| Crystal | Symmetry | Case | Functional | Remark | Result |
|---|---|---|---|---|---|
| Cs2SnCl2At2 | I4/mmm | - | HSEsol | - | calculated direct band gap 2.034 eV; hole eff. mass (directional harmonic avg.) 0.334 m0 |
| Sc2Zn | I4/mmm | (100) surface, 4.9 Å film | DFT (r2SCAN) | - | average nearest-neighbor distance 2.864 Å; film thickness (nucleus to nucleus) 3.333 Å; minimum distance between any two atoms 2.844 Å |
| B3AlNP3 | Amm2 | - | r2SCANh | - | V/N 11.7 Å^3/atom |
| Cr7NiMo8B8 | Cm | - | DFT-PBEsol | - | ΔH_f -0.34 eV per atom |
| galena (PbS) | - | point defect Mn_Pb, 1 in 16 | DFT (r2SCAN) | - | lattice constant a 5.941 Å; average bond length at the dopant site (6 nearest neighbors) 2.784 Å; relative change in volume per atom -1.616 % |
| Zr4GaC2 | Cmcm | point defect Ta_Zr (4-fold site), 1 in 24 | MS-PBEl | doubtful: it includes the strain energy of another functional's geometry | ΔE_sub 1.14 eV |
| ordered LaLuTeSe0.5S0.5 | P2/m | - | DFT (r2SCAN) | - | calculated bandgap energy 0.00 eV |
| NaCuF3 | Pnma | (001) surface, 5.4 Å film | DFT (r2SCAN) | - | E_vac − E_CBM 5.16 eV |
| Cd2HgSeTe2 | Cmc2_1 | point defect Bi_Se, 1 in 6 | DFT-PBEsol | doubtful: it relaxed to a cell whose proportions differ from the given one's by over 8% | ΔE_sub 1.83 eV |
| MgZnGa6 | P4/mmm | neutral Ga vacancy (next to 8 Ga and 4 Mg), 32-atom cell, from the pure elements | AM05 | doubtful: it includes the strain energy of another functional's geometry | defect formation enthalpy ΔH_f 0.33 eV |
| ScAgTiS4 | Imma | point defect Sb_Ti, 1 in 4 | AM05 | doubtful | total spin magnetic moment of the cell 0.001 Bohr magnetons; max. atomic spin moment m_s 0.000 Bohr magnetons |
| La2PbI2 | P-3m1 | free-standing 2D crystal, 3 layers | DFT (LDA) | - | calculated bandgap energy 0.23 eV |
| Hf2MoFe3 | R-3m | point defect Mo_Hf⁰, 24-atom cell, from the pure elements | hybrid DFT (HSE06) | not the ground state; doubtful: it includes the strain energy of another functional's geometry | defect formation enthalpy ΔH_f 1.12 eV |
| InBiTe2 | R-3m | - | DFT (r2SCAN) | - | V/N 33.7 Å^3/atom |
| Ta2MoCrN4 | P-6m2 | (11-20) surface, 5.7 Å film | DFT (r2SCAN) | - | workfunction 3.91 eV |
| CaPt6B2 | P6/mmm | (10-11) surface, 10.8 Å film | hybrid DFT (HSE06) | - | calculated bandgap energy 0.00 eV |